DFT results

the water-solvated [Mo(OH)4(H2O)2] complex (triplet state, octahedral geometry) was studied in B3LYP-D4/C-PCM with 12 explicit outer waters, where its d_avg(Mo–OH) equals 1.981 angstrom, its average molybdenum–water bond length equals 2.243 angstrom, its average number of hydrogen bonds donated to outer-sphere water molecules equals 7 and its mean number of H-bonds accepted by the solute from the outer waters equals 6.5.